First-principles data

Crystal, System, Method, Remark, ⁶⁷Zn quadrupole coupling constant (C_Q) [MHz]
a-InGaZnO₄, "Zn atom (bonded to 4 O; 3.37 Å from the defect) at an O vacancy (charge 0; the missing O was bonded to 1 In and 2 Ga; nearest metals Ga at 1.6 Å, Ga at 1.8 Å, In at 2.3 Å, Zn at 2.9 Å and Zn at 3.0 Å)", LAK on r2SCAN geometries, "such values missed their lab check; a learned potential made the glass; the sign means little, as η is near 1", -30.5